Simulation summary

gaseous Zn(OH)(dmap), name: (1-dimethylamino-2-propoxo)(hydroxo)zinc
functional: binary-encounter-Bethe (BEB) theory on Hartree-Fock orbitals with an ωB97M-V threshold
remark: not checked against measurements
maximum total electron ionization cross section σ_max: 20.2 Å²
energy of the electron-impact ionisation cross-section maximum: 87 eV

adsorbed Cl atom on the bare (100) surface of TaC, coverage of 0.78 nm⁻²
functional: vdW-DF2
remark: the same calculation in r2SCAN+rVV10 missed its lab check
binding energy to the surface (negative if bound): -3.68 eV
ΔE_ads relative to ½ Cl2(g): -2.54 eV

a-InGaO (In:Ga = 1:2), O atom (bonded to 2 In and 2 Ga at 1.86 to 2.36 Å), defect-free, melt-quenched sample 1
functional: DFT-r2SCAN
remark: such values missed their lab check; a learned potential made the glass
¹⁷O NMR quadrupolar coupling parameter C_Q: -1.88 MHz
quadrupolar asymmetry: 0.28

Ca-doped m-Hf0.5Zr0.5O2 (P21/c), 3.12 cat% Ca, with 1.56% compensating O vacancies, Zr16Hf15CaO63 SQS supercell, one configuration, matched to the polar phase's (001) plane at +2% biaxial strain, own lowest-energy orientation
functional: HSE06 on r²SCAN+rVV10 geometries
remark: not checked against measurements
calculated band gap (counting any defect levels): 5.32 eV

bare amorphous InGaZnO4, C atom (in C2H5; bonded to 2 H and C, and to Ga of the surface) of reacted AlEt3 (split into C4H10Al (on O) and C2H5 (on Ga)), coverage 0.86 per nm²
functional: r²SCAN ΔSCF on r²SCAN+rVV10 geometries
remark: not checked against measurements; one small patch, and a learned potential made the glass; other products may be lower
carbon 1s core-electron binding energy shift (ΔCEBE) from C bonded to 2 H, C and Al in an isolated Al(C₂H₅)₃ molecule: 0.37 eV
initial-state part of the C 1s shift (relative to C bonded to 2 H, C and Al in gaseous AlEt3): 1.56 eV
final-state (screening) part of the C 1s shift (relative to C bonded to 2 H, C and Al in gaseous AlEt3): -1.19 eV

wurtzite AlN in P63mc, In on Al's site, charge 0, atom: N with 3 Al at 1.86 to 1.88 Å and 1 In at 2.09 Å, 2.1 Å from the defect
functional: PBEsol ΔSCF on r²SCAN geometries
remark: such values missed their lab check
N 1s core-level binding energy shift from the defect-free crystal: -0.11 eV

V_Ga–2H near the a-Al2O3/a-InGa3Zn2O8 interface, within non-crystalline InGa3Zn2O8, 2.2 Å from interface no. 1
functional: DFT-HSE06
remark: one site in one model
spin-only total magnetic moment of the supercell, charge state +1: 0.00 μ_B

gas-phase dissociation tBuCOOH⁺ → (CH3)2CC(O)OH⁺ (rearranged) + CH3, parent molecule: pivalic acid
functional: ωB97M-V//ωB97X-D3(BJ)
remark: not checked against measurements
dissociation energy (T = 0 K): 0.54 eV

perovskite PbTiO3, (001) film at 0% biaxial strain, space group Amm2, pseudocubic axes a ≤ b, single domain at 0 K and fixed strain
functional: DFT-PBEsol
remark: the same calculation in r2SCAN+rVV10 missed its lab check; the cell is polar, so this may be a frozen ferroelectric's response
cross-plane relative permittivity ε_r from the D–E chord between ±1 MV/cm: 267
induced polarization along the film normal at E = 1 MV/cm: 23.53 μC cm⁻²
electrostatic energy density stored at 1 MV/cm along the film normal: 10.57 J/cm³

CuCl(110), reaction Cu* + Cl* + NH3(g) → Cu vacancy + Cu(NH2)(g) + HCl(g) at a top Cu atom (originally bonded to 3 Cl), 1.60 nm² cell
functional: RPBE//r²SCAN+rVV10
remark: r2SCAN+rVV10 missed its lab check on which materials etch; the whole slab distorted, so it may not be the real surface
overall reaction energy, normalised to the number of atoms removed: 2.92 eV

iridium in Fm-3m, #225, freestanding 1.16 nm thick membrane with (100) surface orientation, made, 6 atomic layers thick, top surface covered by an ordered fluorine overlayer at 6.7 atoms nm⁻², T = 300 K, current ∥ [011]
functional: DFT-r2SCAN
remark: not checked against measurements
ballistic Landauer conductance per unit width at μ − E_F = -0.2 eV: 20.2 G₀/nm
ballistic Landauer conductance per unit width at μ − E_F = -0.1 eV: 18.2 G₀/nm
ballistic Landauer conductance per unit width at μ − E_F = +0.1 eV: 17.5 G₀/nm
ballistic Landauer conductance per unit width at μ − E_F = +0.2 eV: 16.7 G₀/nm

monoclinic hafnium dioxide, defect pair of N in an interstitial position and H in an interstitial position (N(i)–H(i)), net spin moment: 1 μB for charge -1, 0 μB for charge -2, metastable defect configuration for charge -2
functional: HSE06 + one-dimensional multiphonon theory
remark: one charge is never the lowest (negative U); the same atoms are lower as another defect; the host also self-traps holes; from an extrapolated curve; other routes probably dominate; near or past the s-wave limit, so it only shows fast capture; depends on where the coupling is taken; such values missed their lab check badly, and real capture can be far faster
hole capture cross section by direct multiphonon emission at 300 K for the defect in charge state -2: 7e-17 cm²
hole capture cross section by direct multiphonon emission at 150 K for the defect in charge state -2: 2e-17 cm²
hole capture cross section by direct multiphonon emission at 450 K for the defect in charge state -2: 2.6e-16 cm²
C_p (300 K, direct multiphonon capture, defect charge q = -2 before capture): 4.7e-10 cm³/s
activation energy of the hole capture cross section near 300 K for charge state -2: 0.07 eV

single Ru adatom on Ru(0001) with 25% of the surface-layer atoms replaced by Ni
functional: r²SCAN+rVV10
remark: not checked against measurements; the added element's arrangement is assumed
activation energy for adatom hopping along the easiest direction: 0.707 eV

reaction of [SiO(OH)3]⁻ with C4H6O5 in water to give [Si(C4H4O5)(OH)3]⁻ and H2O, ligand, in any protonation state: L-malate
functional: ωB97M-V/SMD//B3LYP-D4 with 12 explicit outer waters
remark: not checked against measurements, and ωB97M-V/SMD's mean absolute error on binding constants is 1.8 log units
log10 equilibrium constant (25 °C): 4.7
standard molar Gibbs energy of reaction at 25 °C: -27.1 kJ/mol

(001)Si/SiO2 structure, O atom (bonded to 1 B at 1.37 Å and 1 Si at 1.65 Å with an angle of 131°; bonded to the added B; 2.0 Å into the amorphous SiO2 from the interface) at a Si dangling bond (backed by three O) with B in place of the Si (charge 0; 3.3 Å into the amorphous SiO2 from the interface) in a stack
functional: PBEsol ΔSCF on HSE06 geometries
remark: atoms' shifts narrowly missed their lab check; one small model of the interface
O 1s binding energy shift with respect to the same atom without the defect: 0.33 eV
initial-state O 1s binding energy shift relative to the same atom in the defect-free structure: 0.19 eV
O 1s ΔBE, final-state part (with defect minus without, same atom): 0.14 eV

CHCC adsorbed on Si-terminated ZrSi2(021) (axes c < a < b)
functional: RPBE//rev-vdW-DF2
remark: the same calculation in rev-vdW-DF2 missed its lab check
ΔE_form (ref. CH4(g) and H2(g)): 4.63 eV

Σ35 (513)[11-2] symmetric tilt grain boundary in bcc W
functional: DFT-r2SCAN
remark: not checked against measurements
separation energy: 4.97 J/m2

hawleyite (cadmium(II) sulfide), Cd-site Sb (SbCd)
functional: DD-RSH-CAM
remark: a charge may not be stable
(+3/+2) charge transition level above the VBM: 0.78 eV
(+3/+2) charge transition level below the CBM: 1.90 eV
(+2/+1) charge transition level above the VBM: 0.91 eV
(+2/+1) charge transition level below the CBM: 1.77 eV

the gas-phase reaction Bi(OH) → Bi + OH
functional: PBE0-D3(BJ)
r(Bi-O), leaving ligand, reactant geometry: 2.073 angstrom
total Wiberg-Mayer bond order to the leaving ligand: 0.89
relaxed force constant of the cleaved bond, before cleavage: 273 N/m
Σq_Bader over the atoms of the leaving ligand, reactant state: -0.58 e
vertical electronic dissociation energy (unrelaxed fragments): 273 kJ/mol

the gas-phase reaction RhHF2 → RhF + HF
functional: CCSD(T)//PBE0-D3(BJ)
remark: not checked against measurements; spin-orbit coupling is treated only roughly; a large T1 diagnostic; the program warned about an electronic state
ΔH(298 K) of reaction: 45.0 kJ/mol

substrate-free Hf0.5Zr0.5O2 film with a thickness of 4 cation layers, cut parallel to the (011) plane of the polar Pca21 crystal, polarization along the c axis, alternating Hf/Zr layers, bare surfaces
functional: HSE06 on r²SCAN+rVV10 geometries
remark: not checked against measurements; it may have no barrier to the lower form; only metastable
vacuum level difference between the polar faces (positive minus negative): -0.54 eV

the gas-phase reaction Ti(NMe2)3(OAc) → Ti(NMe2)3 + OAc
functional: ωB97M-V//PBE0-D3(BJ)
remark: not checked against measurements
BDE at 298 K: 475.1 kJ/mol
ΔG (298 K, 1 bar): 418 kJ/mol
ΔG (500 K, 1 bar): 377 kJ/mol
ΔG (700 K, 1 bar): 338 kJ/mol

amorphous Si36N22C28H54 (SiCN:H, [H] = 39 at.%), one triplet O2 molecule, deepest energy well in a single cell, centered 2.79 Å from the closest atom of the undisturbed matrix, with a closest contact of 2.67 Å between O and H
functional: r²SCAN+rVV10
remark: not checked against measurements; the glass is a bond-switching model; the search can miss sites where the gas takes an electron or reacts
ΔE_sol (free gas → dissolved state, negative if exothermic): -0.26 eV
E_sol(with ZPE) − E_sol(without ZPE): 0.01 eV

bare a-Al2O3, surface Al atom (bonded to 3 O, and to F of the adsorbate; 0.6 Å below the adsorbate-free surface's top heavy atom) beside reacted HF (split into F (on Al) and H (on O)), surface coverage 0.90 nm⁻²
functional: HSE06 ΔSCF on r²SCAN+rVV10 geometries
remark: its lab check passed, but had no case like this; one small patch, and a learned potential made the glass; its calibration, in a metal, may not carry over; other products may be lower
Al 2p3/2 BE (vs. E_vac of the adsorbate-free surface, one-point calibration to experiment): 80.43 eV